At the MACE-MPA-0 (machine-learned potential) level, LaCu2 (P6/mmm) shows a formation energy of -0.22 eV/atom.

According to DFT-PBE, MgSiSb2 (R-3m) has a formation energy of 0.07 eV/atom.

According to PET-OMAD-S (machine-learned potential), orthorhombic In3GaPAs3 (#25) has a formation energy of -0.21 eV/atom.

At the DFT-PBE level, orthorhombic TmV4GeSi (#58) shows a formation energy of -0.28 eV/atom.

At the MACE-MPA-0 (machine-learned potential) level, Li2NbOsS6 (R-3) shows a formation energy of -0.57 eV/atom.

According to PBE+D2, hexagonal NaSnN (#186) (remark: doubtful: it includes the strain energy of another functional's geometry) has a formation energy of -0.31 eV/atom.

According to MACE-MPA-0 (machine-learned potential), cubic IrAgO3 (#227) has a formation energy of -0.64 eV/atom.

At the DFT-PBE level, tetragonal GdNi2Ge2 (#139) shows a formation energy of -0.69 eV/atom.